DFT results

Task: estimate the r²SCAN+rVV10 result for a surface Hf atom (bonded to 4 F and 4 O; 2.2 Å below the adsorbate-free surface's top heavy atom) beside intact adsorbed ClF3 on fluorinated monoclinic HfO2(-111), with 18.3 F per nm² (coverage 0.76 per nm²) (remark: the surface is metastable, as it has a lower form; partly dissociated, with a bond stretched by over 18%; a bond of the surface opens).
Answer: smallest bonded Hf–F distance 1.88 Å, length of the longest hafnium–fluorine bond 2.23 Å, smallest bonded Hf–O distance 2.09 Å and length of the longest hafnium–oxygen bond 2.45 Å

Task: estimate the HSE06 result for N on O's site next to Si on Al's site in θ-Al2O3 (space group C2/m) (charge +1, spin 1/2, on the Al site with 4 O at a mean 1.77 Å and the O site with 3 Al at a mean 1.79 Å, about C1 symmetry).
Answer: total spin-up minus spin-down population of the Al atoms -0.01 electrons, total spin-up minus spin-down population of the N atoms 0.83 electrons, total spin-up minus spin-down population of the O atoms 0.17 electrons and total spin-up minus spin-down population of the Si atoms 0.01 electrons

Q: What does HSE06 ΔSCF on r²SCAN+rVV10 geometries give for a C atom (in C8H24N4Ta; bonded to 3 H and N; C-N 1.47 Å; one of 6 alike) of the adsorbed product of the step Ta(NMe2)5 → Ta(NMe2)4* + NMe2* on clean anatase-TiO2(101) slab (coverage 0.86 × 10¹⁴ cm⁻²) (remark: not checked against measurements; the product may have lower forms)?
A: The ΔBE(C 1s) referenced to C with 3 H neighbors and one N neighbor in gaseous Ta(NMe2)5 is 0.12 eV.

Q: What does DD-r²SCAN give for the complex formed by a Sb substitutional and a P substitutional in diamond-cubic germanium (space group No. 227) (spin magnetic moments of 0 and 1 μB in charge states +2 and +1, respectively) (remark: one charge is never the lowest (negative U); the pair isn't bound at some charges; such values missed their lab check)?
A: The Franck–Condon relaxation energy in charge state +2 after a vertical transition from charge state +1 is 0.26 eV, the Huang–Rhys factor S for relaxation in charge state +2 from the geometry of charge state +1 is 13, the effective phonon frequency ħΩ for charge state +2 in the +2/+1 configuration coordinate diagram is 20 meV and the effective phonon frequency ħΩ for charge state +1 in the +2/+1 configuration coordinate diagram is 14 meV.

Task: estimate the HSE06 ΔSCF on r²SCAN+rVV10 geometries result for a C atom (bonded to 3 F and C; one of 2 alike) of intact adsorbed hexafluoroacetylacetone (enol) on amorphous InGaZnO4 with 6.9 OH per nm² (coverage 0.86 per nm²) (remark: not checked against measurements; one small patch, and a learned potential made the glass; the surface is metastable, as it has a lower form; at best metastable, as a reacted form is lower; a bond of the surface opens).
Answer: C 1s chemical shift relative to C bonded to 3 F and C in gas-phase Hhfac, mean of 2 such atoms -1.66 eV

Q: What does HSE06 ΔSCF on r²SCAN+rVV10 geometries give for a surface Zn atom (bonded to 3 O and F; 1.2 Å below the adsorbate-free surface's top heavy atom; one of 4 alike) beside reacted acetic acid (split into C2H3O2 (on Zn) and H (on F)) on fluorinated wurtzite ZnO(0001), with 5.6 bridging F per nm² (coverage 0.92 × 10¹⁴ cm⁻²) (remark: its lab check passed, but had no case like this; the slab has an unscreened polarization field; the slab's own field lowers the top's lines by roughly 0.2 eV against the substrate's; other products may be lower)?
A: The Zn 2p3/2 BE shift from the substrate signal is 0.54 eV.

Q: What does r²SCAN+rVV10 give for a free-standing (110) slab of monoclinic (P21/c) Hf0.5Zr0.5O2 with 8 cation layers (alternating Hf and Zr planes, 1 O adsorbed as peroxide on each surface per 38 Å² cell) (remark: not checked against measurements)?
A: The mean bond length of oxygen with 3 cation neighbours on the face of higher vacuum level E_vac is 2.12 Å, the mean Bader charge q_B of oxygen with 3 cation neighbours at the face where the vacuum level is higher is -1.30 e, the mean bond length of peroxide O bound to 2 cations (at the face with the higher vacuum level) is 2.22 Å and the mean Bader charge of peroxide O bound to 2 cations (at the face with the higher vacuum level) is -0.69 e.

Q: What does r²SCAN ΔSCF give for the complex formed by the O vacancy and an Y-for-Zr substitution in monoclinic zirconium oxide (charge -1, on the O site with 3 Zr at 2.05 to 2.16 Å, atom: Y with 6 O at 2.16 to 2.38 Å, part of the defect) (remark: such values missed their lab check, which had only other elements)?
A: The Y 3d core-level binding energy shift relative to substitutional Y on the Zr site in charge state -1 is -0.24 eV, the initial-state Y 3d binding-energy shift with respect to the Y_Zr defect with charge -1 is 0.21 eV and the final-state contribution to the Y 3d core-level shift relative to Y on the Zr site in charge state -1 is -0.45 eV.